{"formula": "C13H11NO4", "sg": "P-1", "xc": "r2SCAN+rVV10", "formation energy per atom [eV atom⁻¹]": -0.3}
{"formula": "MnSnMoO6", "sg": "P42nm", "xc": "HSE06 hybrid DFT", "calculated lowest direct bandgap [eV]": 1.76}
{"formula": "Ag5Te4", "sg": "I4/m, No. 87", "xc": "r2SCAN meta-GGA", "distance between the nearest silver and tellurium atoms [Å]": 2.88}
{"formula": "Y3MgCuAu2In2", "sg": "Amm2", "xc": "r2SCAN meta-GGA", "elastic stiffness constant C44 [GPa]": 41.7, "elastic stiffness constant C55 [GPa]": 58.0, "elastic stiffness constant C66 [GPa]": 58.7}